Calculated properties

We ran DFT (LDA) on SnPbHgO2Cl2 (#8) (remark: doubtful: it includes the strain energy of another functional's geometry) and found that its formation energy is -1.17 eV/atom.
When TaRu3Ge2 (#123) is calculated with DFT-HSE06, the density of states within about 0.2 eV of the Fermi level is 0.456 states/eV per atom.
We ran SevenNet-l3i5 (machine-learned potential) on Ta10BiSb (#12) (remark: doubtful: it relaxed to a cell whose proportions differ from the given one's by over 8%) and found that its bulk modulus is 181 GPa.
We ran DFT-r2SCAN on a (100) thin film of TiSiSb (thickness ≈ 9 Å, indices referred to the ordered cell, Zr substituted for the outermost Ti) and found that its density of states within about 0.2 eV of the Fermi level is 0.613 states/eV per atom.
When a Hf substitutional on Y in La2Y2Lu2O9 (#164) (1 out of 6) is calculated with DFT-PBEsol (remark: doubtful: the cell isn't fully relaxed), the net spin moment of the cell is 0.882 μB and the largest spin moment on one atom is 0.059 μB.
We ran DFT-HSE06 on Ag2Cu7Al3(010) surface (#44) (5.5 Å thick layer) and found that its work function is 4.31 eV.
We ran r²SCAN+SOC on YRhPtSi2 (#119) and found that its density of states within about 0.4 eV of the Fermi level is 0.489 states/eV per atom.
We ran DFT-PBEsol on Fr2CuF6 (#225) and found that its density of states within about 0.4 eV of the Fermi level is 0.341 states/eV per atom, its spin polarisation near the Fermi level is 82.94 % and its largest spin moment on one atom is 0.498 μB.